Simulation summary

Ba2Pt3RuO12 in R-3m
functional: r²SCAN
computed band gap with spin-orbit coupling: 0.00 eV